{"compound": "gaseous NiCl2(py)", "system": "name: dichloro(pyridine)nickel", "method": "ωB97X-D3(BJ)", "Ni-Cl distance (center to ligand) [Å]": 2.147, "Ni-N distance [Å]": 2.021, "Cl-Ni-Cl angle [degrees]": 152, "Cl-Ni-N angle [degrees]": 104}
{"compound": "short-circuited metal-ferroelectric-metal capacitor with (001)-oriented Pca21 Hf0.5Zr0.5O2 and CoAl(110) electrodes", "system": "8 cation planes thick, ordered alloy, CsCl-type CoAl strained to fit the film, abrupt single-domain model, polarization counted from cubic fluorite, polarized from bottom to top, with one O moved from the film's outermost layer into the electrode at the bottom interface, one per 79 Å², neutral cell", "method": "r2SCAN+rVV10", "remark": "not checked against measurements; the electrode is strained by up to 6.9%", "number of electrons that the defect gives the bottom electrode's own atoms (Bader)": -0.19, "number of electrons that the defect gives the top electrode's own atoms (Bader)": -0.08, "Bader charge of the moved O [e]": -1.43, "depth of the moved O past the electrode's first metal plane [Å]": 0.53}
{"compound": "wurtzite ZnO", "space_group": "P63mc", "system": "interstitial Li, in its lowest form at each charge", "method": "r2SCAN", "remark": "not checked against measurements", "relaxation volume (charge +1, Fermi level at the valence band top) [Å³]": 6.4, "relaxation volume (charge +1, Fermi level at the conduction band bottom) [Å³]": 8.0, "slope of the formation energy with tensile biaxial strain in the (001) plane (charge +1, Fermi level at the valence band top) [meV/%]": -74, "slope of the formation energy with tensile strain under uniaxial stress along [100] (charge +1, Fermi level at the valence band top) [meV/%]": -19}
{"compound": "short-circuited Pd/o-Hf0.5Zr0.5O2/Pd heterostructure (polar Pca2_1 phase, all layers (111)-oriented)", "system": "6 cation planes thick, ordered alloy, fcc Pd strained to fit the film, abrupt single-domain model, polarization counted from cubic fluorite", "method": "r2SCAN+rVV10", "remark": "the same calculation in HSE06 missed its lab check", "electron barrier (interface that the polarization points away from) [eV]": 2.35, "electron barrier (interface that the polarization points toward) [eV]": 2.18, "hole barrier (interface that the polarization points away from) [eV]": 2.24, "hole barrier (interface that the polarization points toward) [eV]": 2.41}
{"compound": "amorphous InGaZnO4 (cooled at 3 K/ps)", "system": "O atom (bonded to 2 In and 1 Ga; 3.97 Å from the defect) at interstitial H (charge -1; as H on metal; nearest metals Ga at 1.6 Å, Zn at 2.0 Å, Zn at 2.4 Å, Ga at 3.1 Å and Zn at 3.1 Å)", "method": "LAK on r2SCAN geometries", "remark": "such values missed their lab check; a learned potential made the glass; usually not the lowest form at this charge", "quadrupole coupling C_Q of ¹⁷O [MHz]": -4.77}
{"compound": "inward diffusion of O at the Si-terminated NiSi2(111) surface", "system": "2.0 O atoms/nm², from its most stable site on the surface to that up to 2.58 Å deep", "method": "RPBE on rescaled rev-vdW-DF2 geometries", "remark": "not checked against measurements", "overall barrier (without zero-point energy) [eV]": 1.94}
{"compound": "amorphous 1:3:6 indium-gallium-zinc oxide", "system": "Ga atom (neighbours O at 1.85, 1.86 and 1.86 Å; nearest metal Zn at 2.72 Å; 1.78 Å from the defect) with the most spin in its sphere at an O vacancy (charge +1; the missing O was bonded to 1 Ga and 2 Zn; nearest metals Zn at 1.6 Å, Ga at 1.8 Å, Zn at 2.4 Å, Zn at 2.6 Å and Ga at 2.8 Å)", "method": "r2SCAN", "remark": "a learned potential made the glass; this form is never the stable one in HSE06", "net s spin on the atom (in its PAW sphere) [electrons]": 0.088, "net p spin on the atom (in its PAW sphere) [electrons]": 0.112, "net d spin on the atom (in its PAW sphere) [electrons]": 0.007}
{"compound": "bare TiN(100) surface", "system": "reaction Mo(NtBu)2(NMe2)2 → Mo(NtBu)2(NMe2)* + NMe2* (Mo(NtBu)2(NMe2)2 = bis(tert-butylimido)bis(dimethylamido)molybdenum) at a full inhibitor layer of trimethoxy(propyl)silane (bound by Si(nPr)(OMe)3 → SiC5H13O2* + CH3O*; 1.7 per nm²), less one molecule per cell,, 1.78 nm² cell, gas at 10 Pa", "method": "transition-state theory on optB88-vdW//r2SCAN+rVV10", "remark": "not checked against measurements; from a constrained structure, not a true saddle; with estimated vibrations", "log10 of the net rate per site in s⁻¹, ignoring competing reactions (150 °C)": -14.4, "log10 of the net rate per site in s⁻¹, ignoring competing reactions (250 °C)": -13.1, "log10 of the net rate per site in s⁻¹, ignoring competing reactions (350 °C)": -12.1}
{"compound": "wurtzite gallium nitride", "space_group": "P6_3mc", "system": "selenium atom occupying a nitrogen lattice site", "method": "r2SCAN with HSE06 band edges", "remark": "a further charge may be stable; this method missed its lab check", "highest stable charge [e]": 1, "lowest stable charge [e]": 0.00}
{"compound": "dissociative electron capture by gaseous ScCl2 to give ScCl⁻ and atomic chlorine", "method": "r2SCAN-D4//ωB97X-D3(BJ)", "remark": "not checked against measurements", "thermochemical threshold energy at 0 K [eV]": 4.05}
{"compound": "gas-phase reaction In(nBu)Cl2 → InHCl2 + C4H8", "system": "C4H8: 1-butene", "method": "r2SCAN-D4//PBE0-D3(BJ)", "remark": "not checked against measurements", "activation enthalpy at 298 K (one step) [kJ/mol]": 176.4}
{"compound": "1/2[1 -1 1] APB on the (3 1 0) plane of CsCl-type RhAl", "method": "PBEsol + Landauer transport", "remark": "the same calculation in r2SCAN missed its lab check on pure metals' clean boundaries", "specific resistance [fΩ m²]": 1.49, "mean electron reflection probability [%]": 40.7, "Landauer conductance per area [×10¹⁵ S/m²]": 0.2739}
{"compound": "Co in place of Si at the B20 CoSi(001) ∥ O-terminated α-quartz SiO2(0001) coincidence interface", "system": "one antisite atom per 1.54 nm², matched at 8:7 surface cells, rotated by 0°, SiO2 strained by 2.9% and 1.8%", "method": "r2SCAN", "remark": "not checked against measurements; an idealized interface, with no sites tried inside the SiO2; the partner has distorted; the host has moments that may be an artifact; the interface was relaxed in a higher electronic state", "segregation energy from a substitutional site in bulk CoSi (negative if bound) (most stable site) [eV]": -0.95}
{"compound": "Pca2₁ ZrO2 with 6.25% Y on cation sites, compensated by vacancies on 1.56% of O sites", "system": "(001) film at 0% biaxial strain, one quasi-random Zr30Y2O63 cell, single domain, axis 1 the long one and 3 along the polarization as counted from fluorite", "method": "r2SCAN+rVV10", "remark": "not checked against measurements", "piezoelectric constant d33,f of a clamped film (along its normal) [pm/V]": -4.10}
{"compound": "uncovered (100) face of copper", "system": "surface Cu atom (bonded to 8 Cu, and to Si of the adsorbate; level with the adsorbate-free surface's top heavy atom) beside reacted SiH4 (split into SiH2 (on Cu) and 2 × H (on Cu)), coverage 0.99 per nm²", "method": "RPBE ΔSCF on r2SCAN+rVV10 geometries", "remark": "its lab check passed, but had no case like this; other products may be lower", "core-level Cu 2p3/2 binding energy (from the Fermi level, calibrated to one measured line) [eV]": 932.75, "core-level Cu 2p3/2 binding-energy shift (relative to the substrate's own line) [eV]": -0.06}
{"compound": "the gas-phase reaction Ga(MeCp)3 → Ga(MeCp)2 + MeCp", "method": "PBE0-D3(BJ)", "remark": "not checked against measurements", "bond dissociation enthalpy at 298 K [kJ/mol]": 235.7, "reaction entropy at 298 K and 1 bar [J/(mol K)]": 210}
{"compound": "reaction 10/3 RuAl(s) + Ru(CO)5(g) → 5/3 Al2O3(s) + 13/3 Ru(s) + 5 C(s)", "method": "optB88-vdW//rev-vdW-DF2", "remark": "this method missed its lab check, putting depositions too far uphill", "electronic reaction energy [eV]": -16.55, "reaction free energy with each gas at 1 bar (200 °C) [eV]": -14.39, "reaction free energy with each gas at 1 bar (300 °C) [eV]": -13.96, "reaction free energy with each gas at 1 bar (400 °C) [eV]": -13.52}
{"compound": "[1-100]-tilt (11-27) symmetric grain boundary in hexagonal close-packed rhenium", "method": "PBEsol", "remark": "not checked against measurements; may depend on the cell's size", "work of separation [J/m²]": 5.73}
{"compound": "amorphous 1:1:4 indium-gallium-zinc oxide", "system": "O atom (bonded to 1 In and 3 Zn; 3.70 Å from the defect) at interstitial H (charge +1; as a hydroxyl; nearest metals Zn at 2.5 Å, Zn at 2.5 Å, Zn at 2.6 Å, Zn at 2.7 Å and Ga at 3.2 Å)", "method": "r2SCAN", "remark": "such values missed their lab check; a learned potential made the glass", "quadrupole coupling C_Q of ¹⁷O [MHz]": 1.57, "field-gradient asymmetry η": 0.19}
{"compound": "gas-phase dissociative electron attachment e⁻ + NEt → C2H5⁻ + N", "system": "parent molecule: ethylnitrene", "method": "CCSD(T)//ωB97X-D3(BJ)", "remark": "not checked against measurements", "thermochemical threshold energy at 0 K [eV]": 3.22}
{"compound": "substitutional H on an O site in amorphous indium gallium oxide (In/Ga = 1/2)", "system": "mean over 6 sites with 1 In + 2 Ga around the site", "method": "HSE06", "remark": "a learned potential made the glass; not checked against measurements", "reaction energy per H of filling the vacancy from H2 gas (negative if favourable) (charge 0 when empty and +1 when filled, Fermi level at the conduction band minimum) [eV]": -0.15, "reaction energy per H of filling the vacancy from H2 gas (negative if favourable) (charge +2 when empty and +1 when filled, Fermi level at the conduction band minimum) [eV]": -0.32}
{"compound": "TiAlN2 (titanium aluminum nitride)", "space_group": "I4_1/amd", "system": "diffusion of interstitial oxygen, at rest O takes a site of N and pushes that atom out, in the fastest direction, within the (001) plane, under 1 bar each of H2O and H2, as if the solution stayed dilute and no compound formed", "method": "r2SCAN + harmonic transition-state theory", "remark": "not checked against measurements", "log10 of the permeability in atoms/(m s) (100 °C)": -50.2, "log10 of the permeability in atoms/(m s) (400 °C)": -19.0, "log10 of the permeability in atoms/(m s) (800 °C)": -4.4}
{"compound": "amorphous Al2O3 with 7.2 OH per nm²", "system": "reaction Mo(cht)(CO)3 → Mo(cht)(CO)2* + CO (Mo(cht)(CO)3 = tricarbonyl(cycloheptatriene)molybdenum) at a full inhibitor layer of bis(dimethylamino)dimethylsilane (bound by SiMe2(NMe2)2 + H* → SiC4H12N* + C2H7N; 1.8 per nm²), 1.11 nm² cell, gas at 10 Pa", "method": "transition-state theory on r2SCAN+rVV10", "remark": "not checked against measurements; from a constrained structure, not a true saddle; one patch of a glass that a learned potential made; the constraint may raise the top; the slab has a lower form; with estimated vibrations", "log10 of the prefactor of the reaction from the adsorbed state in s⁻¹ (250 °C)": 11.8, "log10 of the rate constant of the reaction from the adsorbed state in s⁻¹ (250 °C)": -10.7}
{"compound": "dissociative electron capture by gaseous MoO2Cl to give MoOCl⁻ and atomic oxygen", "method": "B2GP-PLYP-D3(BJ)//ωB97X-D3(BJ)", "remark": "not checked against measurements; a ground state's spin is unsure", "thermochemical threshold energy at 0 K [eV]": 5.04}
{"compound": "wurtzite GaN with Zn on 16.7% of the cation sites and Hf on 16.7% of the cation sites", "system": "stress-free, one quasi-random Ga32Zn8Hf8N48 cell", "method": "r2SCAN", "remark": "not checked against measurements", "electromechanical coupling kt² [%]": 6.2}
{"compound": "second transition state in the aqueous cleavage of the Si-O bond of Si(OSiH3)2(CH3)-OSiH3 (a cluster model of a low-k organosilicate) by HF with HCl", "system": "3 further explicit waters, etchant at 1 mol/L, its parts already together, associative path; at this point: Si-O breaks", "method": "ωB97M-V/SMD//B3LYP-D4", "Si-O Wiberg bond order (bond to the leaving group)": 0.20, "intrinsic atomic orbital charge on the central Si [e]": 1.84, "intrinsic atomic orbital charge on the leaving O [e]": -0.87}
{"compound": "cubic yttrium oxide", "space_group": "Ia-3", "system": "tungsten atom occupying an yttrium lattice site, on the 8a site with 6 O neighbours at a mean 2.28 Å", "method": "r2SCAN with HSE06 band edges", "zero phonon line (electron capture at charge +3) [eV]": 2.92, "relaxation energy (electron capture at charge +3) [eV]": 1.04, "mean phonon energy (electron capture at charge +3) [meV]": 79, "lower bound on the Huang Rhys factor (electron capture at charge +3)": 13.1, "classical barrier to nonradiative capture (electron capture at charge +3) [eV]": 0.85, "emission width at 300 K (electron capture at charge +3) [eV]": 0.71}
{"compound": "fluorinated monoclinic HfO2(-111), with 18.3 F per nm²", "system": "etch step *HfF5 + *O + HF(g) + H2O(g) → *HfF5-F + *O-H + H2O(g) (HF splitting its H-F bond over HfF5 and O, with H2O as the proton's relay), 1.31 nm² cell", "method": "r2SCAN+rVV10", "remark": "other bonds change too; the saddle covers only a later part of the step; the saddle may be that of another motion; the surface is metastable, as it has a lower form", "zero-point correction to the activation barrier (from the start of the path) [eV]": -0.05, "zero-point correction to the transition-state energy (relative to the separated reactants) [eV]": 0.19}
{"compound": "the reaction SiH2I* → SiHI* + H* on Ni/Si-terminated NiSi(111)", "method": "harmonic transition-state theory on r2SCAN+rVV10//rev-vdW-DF2", "remark": "the same calculation in rev-vdW-DF2 missed its lab check on barriers", "log10 of the forward rate constant in s⁻¹ (200 °C)": 9.5, "log10 of the forward rate constant in s⁻¹ (300 °C)": 10.1, "log10 of the forward rate constant in s⁻¹ (400 °C)": 10.5, "log10 of the backward rate constant in s⁻¹ (300 °C, per site at unit coverages)": 4.6}
{"compound": "gas-phase reaction Mg(C5Me5)2 → Mg(C5Me5) + C5Me5", "method": "PBE0-D3(BJ)", "remark": "not checked against measurements", "bond dissociation enthalpy at 298 K [kJ/mol]": 300.3, "reaction entropy at 298 K and 1 bar [J/(mol K)]": 216}
{"compound": "aqueous protolytic equilibrium [Mg(H2O)6]²⁺ ⇄ [Mg(OH)(H2O)5]⁺ + H⁺", "method": "r2SCAN-D4/SMD//B3LYP-D4 with no outer waters and a literature proton hydration energy", "remark": "the same calculation in ωB97M-V/SMD missed its lab check; the method's mean absolute error on like measurements is 4.0 log units", "pKa at 25 °C": 11.8}
{"compound": "tetragonal P42/nmc ZrO2 with Si substituting 9.38% of the cations", "system": "stress-free, one quasi-random Zr29Si3O64 cell", "method": "r2SCAN+rVV10", "remark": "not checked against measurements", "shortest edge of the pseudocubic cell [Å]": 5.043, "middle edge of the pseudocubic cell [Å]": 5.049, "longest edge of the pseudocubic cell [Å]": 5.240}